{"formula": "(101) CoFe4Si surface", "sg": "P4/mmm, No. 123", "case": "10.6 Å slab", "xc": "HSE06", "theoretical energy gap [eV]": 0.0}
{"formula": "AgSbGa2S5", "case": "Sn substituting for Sb (Sn(Sb)) in a sheet, 1/4 substitution", "xc": "PBEsol", "theoretical energy gap between occupied and unoccupied states [eV]": 0.000}
{"formula": "Mo3W2S9Se", "sg": "Cm, No. 8", "case": "nanosheet, number of layers: 1", "xc": "HSE06+D3(BJ)", "remark": "doubtful", "VBM depth below vacuum [eV]": 6.1}
{"formula": "(101) Sn3Sc4Y2O2 surface", "sg": "I4/mmm, No. 139", "case": "12.8 Å slab", "xc": "PBEsol", "workfunction [eV]": 2.9}
{"formula": "gamma-VH2", "case": "neutral missing H atom (Va(H)), 24-atom supercell", "xc": "r2SCAN", "electronic DOS in a window of about ±0.4 eV centered on the Fermi energy [states/eV per atom]": 0.497}
{"formula": "(11-20) SrLi4As2 surface", "sg": "R-3m, No. 166", "case": "4.4 Å slab", "xc": "PBEsol", "specific surface energy [J/m2]": 0.7}
{"formula": "Al4CuRh5", "sg": "P4/mmm, No. 123", "case": "neutral Cu-on-Rh antisite defect (Cu(Rh)) (next to 4 Al and 4 Cu), 40-atom supercell, referenced to the pure elements", "xc": "r2SCAN+SOC", "remark": "doubtful: it includes the strain energy of another functional's geometry", "energy of formation [eV]": 0.6}
{"formula": "YbHCl", "sg": "P4/nmm, No. 129", "xc": "HSE06", "compression modulus [GPa]": 42}